Simulation summary

Compound & Symmetry & Theory & Result \\
\hline
barium cadmium tungsten oxide Ba₂CdWO₆ & C2/m, #12 & r²SCAN shifted to the HSE06 gap & refractive index n (λ → ∞) 2.09; optical permittivity ε_opt 4.39; index of refraction at 589 nm 2.15; long-wavelength refractive-index anisotropy 0.007; Δn at 589 nm 0.008; V-number 29 \\
C₄H₄ILiO₅ & P2₁/c, #14 & r²SCAN+rVV10 & calculated spin-orbit-corrected direct band-gap energy 2.70 eV \\